Within PET-OMat-S (machine-learned potential), a neutral Zr vacancy (15-fold site) in Zr3AlN in Cmcm (30-atom cell, from the pure elements) is found to have a formation energy of 3.31 eV.
Within PBEsol, neutral P on the Ga site (P_Ga) (site 1 of 2) in trigonal Al1 Ga2 P3 in P3m1, No. 156 (24-atom simulation cell, with respect to the elemental phases) is found to have a formation energy of 2.40 eV.
Within LDA, a neutral Zr vacancy in ZrTe2 in P-3m1 (27-atom cell, Zr-rich) (remark: doubtful: it includes the strain energy of another functional's geometry) is found to have a formation energy of 4.55 eV.
Within PBEsol, a neutral B monovacancy (V_B) (site 1 of 3) in hP12-WB₂ in P6₃/mmc, No. 194 (48-atom supercell, B-rich conditions) is found to have a formation energy of 2.71 eV.